First-principles data

crystal	method	remark	result
decomposition of surface-bound CH2CO to surface-bound CH2C and oxygen adatom on Ru(10-11)	harmonic transition-state theory on optB88-vdW//rev-vdW-DF2	the same calculation in rev-vdW-DF2 missed its lab check on barriers	log10 of the forward rate constant in s⁻¹ at 200 °C 5.1; log10 of the forward rate constant in s⁻¹ at 300 °C 6.6; log10 of the forward rate constant in s⁻¹ at 400 °C 7.6; log10 of the reverse rate coefficient in s⁻¹ per surface site at 300 °C, for unit coverages of the reacting species -1.2; common logarithm of the reaction probability per molecule striking the surface from the gas at 300 °C 0.0
*MoCl5 + *Si → *MoCl4 + *SiCl on Mo(321)	harmonic transition-state theory on optB88-vdW//rev-vdW-DF2	the same calculation in rev-vdW-DF2 missed its lab check on barriers; the barrier may be far too high, as the path may not begin at the reactant's lowest pose; only an estimate, as no saddle converged	log10 k_fwd (s⁻¹ per site, unit coverages) at 200 °C -7.6; log10 k_fwd (s⁻¹ per site, unit coverages) at 300 °C -3.9; log10 k_fwd (s⁻¹ per site, unit coverages) at 400 °C -1.3; log10 of the reverse rate coefficient in s⁻¹ per surface site at 300 °C, for unit coverages of the reacting species -3.8